compound & system & functional & remark & result \\
\hline
CF$_2$C(O)O(ads) → CFC(O)O(ads) + F(ads) on the Rh(211) surface & - & r2SCAN+rVV10//rev-vdW-DF2 & not checked against measurements; the slab's lower magnetic state isn't used & ΔE$_{rxn}$ (species adsorbed separately) -0.75 eV \\
elementary step Ti(NH)I$_3$* → Ti(NH)I$_2$* + I* at the N/Ti-terminated (100) surface of TiN & - & RPBE//rev-vdW-DF2 & this method puts whole depositions too far uphill & ΔE$_{rxn}$ (species adsorbed separately) 0.03 eV \\
elementary step SiF$_2$CH$_3$* + * → SiFCH$_3$* + F* on NiSi$_2$(111) with Si termination & - & rev-vdW-DF2 & not checked against measurements & ΔE$_{rxn}$ (species adsorbed separately) 0.32 eV \\
W(110) with a terrace Cl coverage of 5.3 nm⁻² & etch step *WCl4 + *Cl → WCl5(g) (the W is an adatom, and takes Cl from the terrace), surface area of 1.13 nm² per cell & rev-vdW-DF2//r2SCAN+rVV10 & not checked against measurements & reaction energy excluding product desorption 0.39 eV \\
pristine Mo(110) & reaction MoO2Cl2 → MoO2Cl* + Cl* at a full inhibitor layer of 1-hexyne (bound by BuCCH → C6H9* + ½ H2; 5.9 per nm²), less one molecule per cell,, A = 1.54 nm² per cell & optB88-vdW//r2SCAN+rVV10 & not checked against measurements & reaction energy to the adsorbed products, relative to the separated reactants -2.91 eV \\
HCHO* → HCO* + H* on the Mo/Si-terminated (110) surface of tetragonal MoSi$_2$ & - & r2SCAN+rVV10//rev-vdW-DF2 & not checked against measurements & ΔE$_{rxn}$ (species adsorbed separately) 0.11 eV \\
adsorbate-free m-HfO$_2$($\bar{1}$11) & ligand transfer O* + SO2Cl2 → O-SO2Cl* + Cl*, which hands Cl to a top Hf atom (originally bonded to 6 O), surface area of 1.31 nm² per cell & HSE06-D3(BJ)//r2SCAN+rVV10 & not checked against measurements; the ligand ends on another atom & energy change from the separated reactants to the product -2.82 eV; ΔE$_{rxn}$ (separated reactants → product, most favourable site found) -3.55 eV \\
pristine Ru(0001) & reaction [C6H6N]* + Ru(PhEt)(Et-chd) → [C6H6N]Ru(PhEt)* + Et-chd (Ru(PhEt)(Et-chd) = (1-ethyl-1,4-cyclohexadiene)(ethylbenzene)ruthenium) at a full inhibitor layer of aniline (bound by aniline → C6H6N* + ½ H2; 1.9 per nm²), A = 1.57 nm² per cell & rev-vdW-DF2//r2SCAN+rVV10 & not checked against measurements; a spectator ligand has slipped on or left its metal & overall reaction energy, separated reactants to separated products -0.42 eV \\
step in which adsorbed CHCHCHCHCHCHCHCH and adsorbed O react to give adsorbed CHCHCHCHCHCHCCH and adsorbed OH on Cu(111) & - & optB88-vdW//rev-vdW-DF2 & not checked against measurements & ΔE$_{rxn}$ (species adsorbed separately) 0.03 eV \\
elementary step Ta(CH$_3$)$_3$Cl$_2$* + SiCl$_3$* → Ta(CH$_3$)$_3$Cl* + SiCl$_4$* on Si-terminated TaSi$_2$(10$\bar{1}$2) & - & rev-vdW-DF2 & this method puts whole depositions too far uphill & ΔE$_{rxn}$ (species adsorbed separately) 0.93 eV \\
the reaction Ir(CH2CHCH2)(CO)3* → Ir(CH2CHCH2)(CO)2* + CO* on Si-terminated IrSi(011) (axes b < a < c) & - & RPBE//rev-vdW-DF2 & this method puts whole depositions too far uphill & ΔE$_{rxn}$ (species adsorbed separately) -0.72 eV \\
amorphous SiO$_2$ with 4.1 OH/nm² & reaction [C4H7O2]* + HfCl4 → Cl* + [C4H7O2]HfCl3 at a full inhibitor layer of butanoic acid (bound by nPrCOOH + OH* → C4H7O2* + H2O; 3.4 per nm²), A = 1.45 nm² per cell & ωB97M-V//r2SCAN+rVV10 & not checked against measurements; one patch of a glass that a learned potential made; the separated products may be too high; the slab has a lower form & overall reaction energy, separated reactants to separated products 0.47 eV \\